Q: What does r2SCAN+rVV10 give for a surface O atom (bonded to Ti, and to Ti of the adsorbate; 0.1 Å below the adsorbate-free surface's top heavy atom; one of 2 alike) beside the adsorbed product of the step O-H* + O-Ti(NEt2)3* → (O)2Ti(NEt2)2* + HNEt2 (earlier: Ti(NEt2)4 binds at O-H and loses NEt2 as HNEt2) on hydroxylated anatase TiO2(001) slab with 4.7 terminally bound OH per nm² of surface (surface coverage 0.78 nm⁻²) (remark: the real surface's full reconstruction is left out; the product may have lower forms)?
A: The d_O-Ti is 1.76 Å and the substrate–adsorbate bond distance d(O–Ti) is 1.81 Å.